- NaV$_2$O$_5$ [Pmmn]: PBE+D3 (remark: in its own antiferromagnetic order) net spin moment 0.0 Bohr magnetons per atom
- rock-salt CaTe [Fm-3m]: rev-vdW-DF2 C$_{33}$ 92.5 GPa, C$_{44}$ 19.2 GPa, C$_{66}$ 19.2 GPa
- Pt$_2$B [P6$_3$/mmc]: RPBE lattice parameter along the a axis 2.959 Å, lattice constant c 10.467 Å
- parascandolaite (KMgF$_3$): r2SCAN lattice parameter along the a axis 3.981 Å; vs experiment: a = 3.973 Å (perovskite, cubic or pseudocubic perovskite cell)